DFT results

## monoclinic Al2Se5 (C2/m), two-dimensional crystal, 1 layer thick
r2SCAN+D3(BJ) results
E_vac − E_CBM: 3.9 eV

## hexagonal Zn3Cu2PdSc3 (P-62m)
DFT-PBEsol results
mass per unit volume: 6.487 g cm⁻³
average nearest-neighbor distance: 2.624 angstrom
mean Sc–neighbor distance (13 nearest neighbors): 2.930 angstrom